First-principles data

* 3/4-ML F-covered AlN(0001) (ML = one F per top Al) after uptake of 4.0 HF per nm², 1.00 nm² cell: r²SCAN+rVV10 (remark: a rebuilt layer, which a real surface needn't reach; the polar slab has an unscreened field) average Bader charge, before surface modification, on surface N atoms that receive 1 added H -2.46 e, final-state mean Bader charge of surface nitrogen bonded to 1 added H -2.08 e, mean N–Al back-bond length before modification, for back bonds that stay intact, surface N bonded to 1 of the added H 1.928 Å, mean bond distance from surface N carrying 1 added H to its back-bonded Al neighbors, intact bonds, after modification 1.893 Å
* Ir(EtCp)(cod) adsorbed on Ir(211) precovered with 7.7 CO per nm², 1.82 nm² cell, cod: 1,5-cyclooctadiene: optB88-vdW//rev-vdW-DF2 (remark: the same calculation in rev-vdW-DF2 missed its lab check on clean surfaces) adsorption energy E_ads (negative = bound) -2.07 eV
* RuSi (Pm-3m), Cr migration by the vacancy mechanism, on Ru's site, paired with a vacancy of Ru: optB86b-vdW on r²SCAN geometries (remark: the same calculation in r2SCAN missed its lab check; may not be converged with the cell's size; an upper bound; sensitive to the numerical settings) activation energy of diffusion at a fixed vacancy concentration 3.55 eV
* P at a subsurface interstitial site of the Si-terminated hexagonal-phase MoSi2(10-11) surface, 1.4 P atoms/nm², most stable site up to 2.15 Å deep: rev-vdW-DF2 (remark: a host atom moved far off its site; metastable, as a structure with a displaced host atom lies over 1 eV lower) lowest of the three vibrational frequencies of P (host atoms fixed) 262 cm^-1, frequency ν of the second stiffest of the three localized P modes with the host held fixed 322 cm^-1, highest of the three P normal-mode frequencies in a rigid host 475 cm^-1
* bare InAs(110), band of the antisymmetric C-H stretch of CH3 bonded to N (2 modes per cell) at the reacting site after the step SiMe3(NMe2) → SiMe3* + NMe2*, 1.6 nm² cell: PBEsol (remark: not checked against measurements; the product may have lower forms; rough, from few k-points) absolute IR intensity A per cell (E ∥ surface, both directions summed) 49 km/mol
* amorphous Ga-Zn oxide (Ga:Zn = 1:5), O atom (bonded to 4 Zn; 3.43 Å from the defect) at an O vacancy holding two H (charge +2; as one H on metal and a hydroxyl; the missing O was bonded to 2 Ga and 1 Zn; nearest metals Ga at 1.7 Å, Zn at 2.0 Å, Ga at 2.9 Å, Zn at 3.0 Å and Ga at 3.3 Å): r2SCAN (remark: such values missed their lab check; a learned potential made the glass) electric quadrupole coupling constant C_Q of the O-17 nucleus 1.97 MHz, quadrupole asymmetry parameter η 0.71
* amorphous SiO2 with a surface OH density of 4.1 nm⁻², reaction O-H* + O-SnI3* → (O)2SnI2* + HI (later ligand exchange; following O-H* + SnI4 → O-SnI3* + HI; the grafted Sn is bonded to one O of the surface), 1.45 nm² cell: HSE06-D3(BJ)//r²SCAN+rVV10 (remark: r2SCAN+rVV10 missed its lab check on barriers; one patch of a glass that a learned potential made) energy barrier 1.64 eV, reverse activation barrier Ea,r with respect to the adsorbed products 0.47 eV
* wurtzite ZnO (P63mc), In on Zn's site next to N on O's site, charge +1, spin 1/2, about C1 symmetry, nucleus: O with 4 Zn at 1.97 to 1.99 Å, 3.12 Å from the atom with the most spin: HSE06 net p-electron spin within the atom's projector augmented-wave sphere 0.039 electrons
* gas-phase ion-pair formation e⁻ + Hf(NiPr2)(OMe)3 → Hf(NiPr2)(OMe)2⁺ (rearranged) + OCH3⁻ + e⁻: B2GP-PLYP-D3(BJ)//ωB97X-D3(BJ) (remark: not checked against measurements) thermochemical threshold Eth(0 K) 8.93 eV
* rutile GeO2 (P42/mnm) with a 6.25% Mo fraction on the Ge sublattice (2.2×10²¹ cm⁻³), periodic array of neutral dopants, at the undoped r2SCAN lattice, no spin-orbit coupling: TASK on r²SCAN geometries (remark: not checked against measurements) theoretical ⟨EIB⟩ − EV of the lowest majority-spin gap impurity band 1.27 eV, theoretical lowest majority-spin in-gap impurity band, lower edge relative to the valence band maximum 1.17 eV, theoretical maximum energy of the lowest majority-spin defect band in the gap above the valence band edge 1.35 eV, electron occupancy of the lowest spin-up (majority) impurity band in the gap 100 %, Mo weight of the lowest majority-spin impurity band in the band gap 80 %, weight on atoms neighboring Mo of the lowest majority-spin impurity band in the band gap 7 %
* adsorbate-free Ni(111) surface, ordered monolayer of the thiol C12H26S (R-SH → RS* + ½ H2, R = dodecyl), 5.5 molecules per nm², 2 per cell: optB88-vdW on rev-vdW-DF2 geometries (remark: this kind of calculation missed its lab check; such changes were mostly too negative; noisy by about 0.05 eV; not fully relaxed) work function shift relative to the uncoated surface -1.69 eV
* bare monoclinic ZrO2(-111), ordered monolayer of the thiol C6H5F9S (R-SH → RS* + H*, R = 1H,1H,2H,2H-perfluorohexyl, H* on a surface anion), 2.25 molecules per nm², 1 per cell: optB88-vdW on rev-vdW-DF2 geometries (remark: not checked against measurements) per-molecule reaction energy ΔEr (from the uncoated surface and gaseous reactant, ΔEr < 0 favorable) -2.22 eV
* amorphous In-Ga oxide (In:Ga = 1:5), O atom (bonded to 1 In and 2 Ga; 2.98 Å from the defect) at interstitial H (charge -1; as a hydroxyl; nearest metals Ga at 2.2 Å, Ga at 2.3 Å, In at 2.7 Å, Ga at 3.3 Å and Ga at 3.6 Å): r2SCAN (remark: such values missed their lab check; a learned potential made the glass; the structure isn't a minimum in HSE06; it may ionize in a larger cell; metals trap two of the electrons, and in HSE06 such forms are almost never as stable as charge +1) electric quadrupole coupling constant C_Q of the O-17 nucleus 5.11 MHz, quadrupole asymmetry parameter η 0.22
* amorphous Al2SiO5, reaction Al-O + NH3 → Al-NH2 + H-O of one molecule with one Al-O bond, at one 1.72 Å bond picked for a low transition state and for a low product, with the attacked Al bonded to 4 O, and the leaving O to 2 Al at an angle of 169° to the bond: rev-vdW-DF2 on r²SCAN+rVV10 geometries (remark: not checked against measurements; a learned potential made the glass; other bonds change too; the search is unsure in glasses with a metal) ΔE(free molecule + empty glass → pre-reaction complex) -1.68 eV
* P_Si at the N_2O≡Si• dangling-bond site near the Si2N2O/Si(001) interface, 3.5 Å into the amorphous Si2N2O from interface 1: r2SCAN (remark: one site in one model; shallow levels aren't counted) charge state of lowest formation energy over the whole Si band gap 0.00 e
* the reaction Ta(CH3O)5(NH)* → Ta(CH3OH)(CH3O)4N* on N-terminated ε-TaN(10-11): harmonic transition-state theory on optB88-vdW//rev-vdW-DF2 (remark: the same calculation in rev-vdW-DF2 missed its lab check on barriers) log10(kf/s⁻¹) at 200 °C 1.6, log10(kf/s⁻¹) at 300 °C 3.6, log10(kf/s⁻¹) at 400 °C 5.1, log10(k_rev/s⁻¹) at 300 °C 10.0
* gaseous Pt(OH)(acac), name: (acetylacetonato)(hydroxo)platinum: G0W0@ωB97X-D3(BJ)//ωB97X-D3(BJ) (remark: not checked against measurements) electron binding energy of occupied level 19, numbered downward from the highest with degenerate levels taken together 17.4 eV, electron binding energy of occupied level 20, numbered downward from the highest with degenerate levels taken together 18.6 eV, electron binding energy of occupied level 21, numbered downward from the highest with degenerate levels taken together 19.9 eV, electron binding energy of occupied level 22, numbered downward from the highest with degenerate levels taken together 23.1 eV, electron binding energy of occupied level 23, numbered downward from the highest with degenerate levels taken together 24.4 eV, electron binding energy of occupied level 24, numbered downward from the highest with degenerate levels taken together 25.2 eV
* silicon (100)-(2×1) surface, dimer dangling bonds each saturated by one H, reaction Si-H* + Sb(OEt)3 → Si-Sb(OEt)2* + EtOH (ligand exchange on a hydrogen-ended surface), 1.18 nm² cell: HSE06-D3(BJ)//r²SCAN+rVV10 (remark: not checked against measurements; includes a rearrangement after desorption) overall activation energy, largest rise from any state to a later one, with desorption included 0.84 eV
* free-standing (010) slab of polar orthorhombic (Pca21) ZrO2 with 6 cation layers, polar axis c, 2×1 cell, bare, doped with 1 La for Zr and 1 interstitial H per 54 Å² cell, dopants in the middle layers: r²SCAN+rVV10 (remark: not checked against measurements; the doped film is only metastable; the k-mesh can miss a band edge) IE (higher-E_vac face) 8.03 eV, ionisation potential referenced to the lower of the two faces' vacuum levels 7.47 eV, electron affinity referenced to the higher of the slab's two vacuum levels 4.37 eV, χ (surface with lower E_vac) 3.81 eV, theoretical band-gap energy (counting any surface states) 3.66 eV
* H interstitial in amorphous In-Ga-Zn-O (In:Ga:Zn = 1:1:2), 162-atom sample no. 1: HISS + transition-state theory with r²SCAN prefactors (remark: a learned potential made the glass; the activation energy is too high, to judge by measurements) log₁₀ Dq (cm² s⁻¹), q = +1, at 100 °C -19.6, log₁₀ Dq (cm² s⁻¹), q = +1, at 200 °C -15.2
* Ga_Hf defect near the interface between amorphous HfO2 and the amorphous InGaZn4O7 beneath it, 6.0 Å into the amorphous HfO2 from interface 2, at a site bonded to 6 O: TASK (remark: one site in one model; involves a charge at which the stack's own anions bond to each other; a charge may be bound only by the small cell; the same calculation in HSE06 missed its lab check) effective correlation energy U_eff at charge state +1 1.96 eV, effective correlation energy U_eff at charge state 0 -0.73 eV
* metal-ferroelectric-metal stack of (111)-oriented Pca2_1 Hf0.5Zr0.5O2 and Ir(111) electrodes at zero bias, 6 cation planes thick, ordered alloy, fcc Ir strained to fit the film, abrupt single-domain model, polarization counted from cubic fluorite, polarized from bottom to top, with one O vacancy just above cation plane 4 from the bottom (by its place in the cubic fluorite), on a site that is fourfold in the bulk, one per 45 Å², neutral cell: PBEsol on r²SCAN+rVV10 geometries (remark: not checked against measurements) uncorrected vacancy formation energy referenced to O2 at 0 K 5.88 eV
* silicon interstitial in amorphous W50Si20N30, relaxed from the largest voids, mean over sites: RPBE on r²SCAN geometries (remark: not checked against measurements; a learned potential made the glass; the glass settled further at some sites) insertion energy relative to bulk Si 0.66 eV
* (100) surface of Si0.5Ge0.5 in the 2×1 reconstruction with one H at each end of every dimer, etch step (*Ge)(*Si)(*SiH)GeH + H2O(g) → (*Si)(*SiH)GeH(OH) + *GeH (H2O breaking the Ge-Ge back bond), at the Ge that starts bonded to H at 1.54, Si at 2.40, Si at 2.46 and Ge at 2.44 Å, whose 2.44 Å bond breaks, 1.22 nm² cell: RPBE//r²SCAN+rVV10 (remark: not checked against measurements; one random arrangement of the alloy) E_ads = E(surface + reactant) − E(surface) − E(reactant) 0.08 eV, reaction energy ΔEr (product relative to isolated reactants) 1.21 eV
* amorphous In-Ga oxide (In:Ga = 3:1), O atom (neighbours Ga at 1.86 Å (which has 4 O), In at 2.14 Å (6 O), In at 2.32 Å (6 O), In at 2.39 Å (6 O)), defect-free, quenched sample 7, 1 eV broadening, energy scale calibrated to ZnO's measured peak: r²SCAN with half a core hole (remark: not checked against measurements; a learned potential made the glass) O K-edge absorption cross section at the 1st of 2 peaks 1.34 Mb, oxygen K-edge photoabsorption cross section at peak 2 of 2 1.17 Mb
* α-quartz GeO2 (P3121), N on O's site next to N on O's site, charge -1, spin 1/2, about C1 symmetry: HSE06 (remark: this charge is never the stable one) spin population summed over all Ge atoms 0.01 electrons, spin population summed over all N atoms 0.95 electrons, spin population summed over all O atoms 0.04 electrons
* amorphous In-Zn-O with In:Zn = 2:1, In atom (bonded to 6 O; 3.78 Å from the defect) at interstitial H (charge -1; as a hydroxyl; nearest metals In at 2.6 Å, In at 2.8 Å, In at 2.8 Å, In at 2.8 Å and In at 3.2 Å): LAK on r²SCAN geometries (remark: such values missed their lab check, which had only other elements; a learned potential made the glass; it may ionize in a larger cell; metals trap two of the electrons, and in HSE06 such forms are almost never as stable as charge +1; includes a lasting rearrangement of the glass) ¹¹⁵In NQCC (C_Q) 150 MHz
* single adatom of Co on Ta(110) with one quarter of its top-layer sites taken by Ir: transition-state theory on RPBE with r²SCAN+rVV10's prefactor (remark: not checked against measurements; the added element's arrangement is assumed) rate constant k_hop(25 °C) per path, easiest direction 14 s⁻¹, rate constant k_hop(100 °C) per path, easiest direction 2900 s⁻¹, rate constant k_hop(250 °C) per path, easiest direction 1.3e+06 s⁻¹, rate constant k_hop(400 °C) per path, easiest direction 3.8e+07 s⁻¹
* a-InGaZnO (In:Ga:Zn = 1:4:1), O atom (bonded to 1 In, 2 Ga and 1 Zn; 3.06 Å from the defect) at interstitial H (charge +1; as a hydroxyl; nearest metals Ga at 2.4 Å, Ga at 2.4 Å, Zn at 2.4 Å, Ga at 2.8 Å and Zn at 3.1 Å): LAK on r²SCAN geometries (remark: such values missed their lab check; a learned potential made the glass) electric quadrupole coupling constant C_Q of the O-17 nucleus 2.47 MHz
* an O dangling bond (backed by two Hf) with F in place of the O near the interface of amorphous HfO2 on monolayer WSe2, 1.0 Å into the amorphous HfO2 from interface 2: HSE06+D3(BJ) (remark: one site in one model) distance from the F atom to its nearest bonded neighbor, Hf, in the 0 charge state 2.038 Å
* orthorhombic NiSi (Pnma, #62), MnP-type structure, axes b < a < c, in uniaxial strain normal to (001), lateral lattice held: r2SCAN ΔV/V0 at 1.2% tensile strain 1.2 %, ΔV/V0 at 3% tensile strain 3.0 %, ΔV/V0 at 6% tensile strain 6.0 %, ΔV/V0 at 9% tensile strain 9.0 %
* product complex for the gas-phase protonolysis reaction Hf(CH3O)4 + HCOOH → Hf(CH3O)3(HCOO) + CH3OH, singlet: r²SCAN-D4//ωB97X-D3(BJ) (remark: not checked against measurements) relative enthalpy at 298 K (vs. separated reactants) -105.4 kJ/mol